ZnGaRhO4 (Imma) by r2SCAN => density 6.71 g/cm³, energy above competing phases -14 meV/atom, cohesive energy 4.61 eV/atom
calcite-type AlBO3 by r2SCAN => magnetic moment 0.0 μB/atom
YIr3B (Pm-3m) by r2SCAN+rVV10, with independent particles => film's extinction coefficient k at 365 nm 2.65, film's refractive index n at 365 nm 2.83
MgGeAs2 (Pna21), (110) surface by r2SCAN (remark: may be polar) => surface energy 0.7 J/m2